At the DFT-HSE06 level, O6 Po1 Zn3 in R3, No. 146 shows a computed E_gap of 1.63 eV. According to DFT-r2SCAN, Ga1 Ir1 Sc1 Zn1 in F-43m, No. 216 has a D_calc of 10.27 g/cc, an atomization energy per atom of 4.53 eV/atom and a density of states at the Fermi level of 0.298 per eV per atom. According to DFT-r2SCAN, the Cu1 Rh5 Y6(041) surface in Cmmm, No. 65 has an E_vac − E_F of 3.02 eV. According to DFT-r2SCAN, Co4Sn5 in Cmcm has a V/N of 18.9 Å³ per atom. According to r2SCAN+rVV10, I4 K1 P3 in P-1, No. 2 has a computed E_gap of 1.96 eV. At the DFT-r2SCAN level, the Ca1 Cu6 O8(110) surface in Fm-3m, No. 225 shows an E_surf of 0.90 J/m2. At the r2SCAN+rVV10 level, Bi2NbO5 in P21/c shows a net magnetic moment μ of 0.00 μ_B/atom. According to r2SCAN+U+rVV10, Mn2 O9 P2 V1 in I4cm, No. 108 has a D_calc of 3.21 g/cc and an energy relative to competing phases of 51 meV atom⁻¹. At the DFT-r2SCAN level, Fe1 Ge1 Te1 in C2/m, No. 12 shows a compression modulus of 21 GPa. At the DFT-r2SCAN level, Ga2 Ge3 Ru1 Ti3 in P-42_1m, No. 113 (remark: the magnetic order is undecided) shows a net magnetic moment μ of 0.08 μ_B/atom. According to r2SCAN+D4, Hg1 Sb1 Se1 in R-3m, No. 166 has an enthalpy of formation of -0.03 eV/atom. Experiment gives P4 S10 (P-1) a formation enthalpy of -309.2 kJ/mol, or -0.2289 eV/atom (298 K). According to r2SCAN+rVV10, P4 S10 in R3, No. 146 has an enthalpy of formation of -0.18 eV/atom. According to r2SCAN+rVV10, Y2CoSe2F4 in Cm has a maximum on-site magnetic moment of 2.26 μB, a saturation magnetisation μ_0M_s of 0.00 T, a modulus of the electron spin polarization P(E_F) of 0.00 % and an energy advantage of parallel spin alignment over the best alternative arrangement of -116.5 meV per magnetic atom. According to DFT-r2SCAN, Y2In3N5 in P31m has a net magnetic moment μ of 0.00 μ_B/atom. According to DFT-r2SCAN, Ga3SiB2O8(BO3) in P1 (no spin) has a D_calc of 3.93 g/cc and an atomization energy per atom of 5.88 eV/atom. At the DFT-r2SCAN level, the Fe8 Nb3 Zr1(10-10) surface in P3m1, No. 156 shows an E_surf of 2.53 J/m2.